DFT results

compound	space group	case	theory	result
ruthenium tantalum oxide (RuTaO4)	P2/c, No. 13	-	PBEsol+SOC	calculated band gap 0.0 eV
B2NSb	-	freestanding sheet, isotropic in-plane strain of +0.75%	DFT-LDA	electron affinity 4.6 eV
hafnium zirconium molybdenum oxide (HfZrMo4O16)	C2, No. 5	(001) plane strained biaxially by +1%	PET-OMAD-S (machine-learned potential)	energy relative to the unstrained cell 1.492 meV/atom; mean in-plane stress, positive in tension 1.797 GPa
Ba4SO3	P-43m, No. 215	-	DFT-LDA	volume 28 Å³/atom
lithium ytterbium gold phosphide (LiYbAu2P2)	P-3m1, No. 164	-	r²SCAN+rVV10	density of states within about 0.2 eV of the Fermi level 1.319 states/eV per atom
scandium indium aluminum nitride (ScInAl2N4)	P3m1, No. 156	-1% uniaxial strain parallel to [0001]	DFT (PBEsol)	mean transverse strain 0.297 %
magnesium yttrium nickel silicide (MgY2Ni4Si3)	P-4m2, No. 115	under biaxial strain of +1.5% in the (110) plane, other dimensions fixed	revTPSS	density of states within about 0.2 eV of the Fermi level 0.683 states/eV per atom
intermetallic Ni2AuIn2	P3m1, No. 156	at 8 GPa	HSE06 hybrid DFT	calculated band gap 0.0 eV
C16H20Te2	P-1, No. 2	-	DD-PBE0	calculated band gap 3.8 eV
HfZr2NiSi4	Pm	-0.75% biaxial strain in the (010) plane	DFT (PBEsol)	volume 16 Å³/atom
intermetallic WPd12	Im-3, No. 204	-	rVV10	calculated band gap 0.0 eV
LaAlSe2	Cm	-	r2SCAN meta-GGA	median energy of the optical transitions 3.307 eV